DFT results

ordered Hf0.5Zr0.5O2 (space group Pc), N_{O}–N_{O}, polar orthorhombic phase, Hf and Zr in alternate (001) planes, charge +3, spin 1/2, on the O site with 2 Hf and 1 Zr at a mean 2.11 Å and the O site with 2 Hf and 2 Zr at a mean 2.19 Å, about C1 symmetry, nucleus: Zr with 5 O at 1.97 to 2.20 Å and 2 N at 2.26 to 2.42 Å, 2.42 Å from the atom with the most spin
functional: DD-PBE0 on HSE06 geometries
remark: the isotropic part is numerically unsure by about 3 MHz; the isotropic part lacks core polarization
⁹¹Zr isotropic hyperfine coupling constant: 18.4 MHz

monoclinic ZrO2, V_{O}–Ti_{Zr}, charge 0, spin 1, on the O site with 3 Zr at a mean 2.09 Å, about C1 symmetry, nucleus: Zr with 6 O at 2.04 to 2.16 Å, 4.14 Å from the atom with the most spin
functional: r2SCAN on HSE06 geometries
remark: hardly checked against measurements for such a metal; the isotropic part is numerically unsure by about 3 MHz; the isotropic part lacks core polarization; in a test radical the isotropic part was over 25% off the all-electron value
⁹¹Zr isotropic hyperfine coupling constant: -19.9 MHz